Simulation summary

At the DFT-PBEsol level, monoclinic Mg4NbPN6 (Cm) (remark: without LO-TO splitting) shows a top optical phonon of 917 cm⁻¹. According to DFT-HSE06, orthorhombic ZrVN2 (Pmma) (lattice fixed to that of ZrTiN2) has a density of states within about 0.2 eV of the Fermi level of 0.212 states/eV per atom, a spin polarisation near the Fermi level of -16.53 % and a largest spin moment on one atom of 1.366 μB.